With r2SCAN+rVV10, we obtain for cubic MgAl₂O₄(111)/rhombohedral AgScO₂(0001) a work of separation of 3.37 J/m², a shortest distance across of 1.79 Å and an interface dipole of -0.0432 eV. Calculations on hexagonal LaCu₂(0001)/α-Li₂O(111) with r2SCAN+rVV10 (remark: this method failed a lab check: work of separation) yield a work of separation of 0.689 J/m².